InGaZnO₄ (amorphous, low density, 4.75 g/cm³), Zn atom (bonded to 4 O; 3.54 Å from the defect) at an O vacancy holding two H (charge 0; as two H on metals; the missing O was bonded to 2 In, 1 Ga and 1 Zn; nearest metals Zn at 2.0 Å, Ga at 2.4 Å, In at 2.5 Å, In at 2.5 Å and Ga at 3.3 Å)
functional: HSE06 on r2SCAN geometries
remark: such values missed their lab check; a learned potential made the glass
nuclear quadrupole coupling constant C_Q of ⁶⁷Zn: 35.7 MHz

amorphous In-Ga-Zn oxide (In:Ga:Zn = 1:1:4), Zn atom (bonded to 4 O; 3.84 Å from the defect) at an O vacancy (charge +2; the missing O was bonded to 1 In and 3 Zn; nearest metals In at 2.0 Å, Zn at 2.4 Å, Zn at 2.4 Å, Zn at 2.5 Å and Zn at 3.1 Å)
functional: HSE06 on r2SCAN geometries
remark: such values missed their lab check; a learned potential made the glass
nuclear quadrupole coupling constant C_Q of ⁶⁷Zn: 16.7 MHz